First-principles data

| Compound | Space group | Theory | Result |
|---|---|---|---|
| Cu5Ir | C2/m | r²SCAN | maximum ρλ over the transport axes 11.6 ×10⁻¹⁶ Ω m²; charge-current spin polarization P_j 8 % |
| RbAgGa2Cl8 | P-3 | r2SCAN + SOC | valence-band spin splitting 0.00 meV; α (VB spin splitting) 0.00 eV Å; energy separation of the spin-split conduction bands 0.00 meV; spin-splitting parameter α of the conduction band 0.00 eV Å |
| VRb2TeSe2 | C2/m | r2SCAN+rVV10 | number of 5p electrons per tellurium atom in filled states 4.8; centroid of the occupied Te 5p PDOS (E_VBM = 0) -1.56 eV; number of 4p electrons per selenium atom in filled states 4.8; centroid of the occupied Se 4p PDOS (E_VBM = 0) -2.49 eV |
| ZrAgBr6 | C2/m | r2SCAN+rVV10 | atomic volume 29.8 Å³ per atom |
| LuK3F6 | C2/m | r2SCAN shifted to the HSE06 gap | threshold energy for direct absorption of 1 per micrometer 8.40 eV; calculated absorption onset energy minus bandgap 0.15 eV; threshold energy for direct absorption of 10 per micrometer 10.43 eV; coefficient of direct absorption for 589 nm light 0.00 per μm; η_max of an ideal 0.5 μm thick solar cell (direct transitions only) 0.0 % |
| RuYB4 | Pbam | r²SCAN | elastic tensor component C11 504 GPa; elastic tensor component C12 99.3 GPa; elastic tensor component C13 109 GPa; elastic tensor component C22 500 GPa; elastic tensor component C23 111 GPa; elastic tensor component C33 437 GPa |
| AuFr3S2 | R-3c | r2SCAN+rVV10 | formation energy -1.06 eV atom⁻¹ |
| Os2KRbO8 | I-4m2 | r²SCAN | number of 2p electrons per oxygen atom in filled states 4.7; centroid of the occupied O 2p PDOS (E_VBM = 0) -5.03 eV |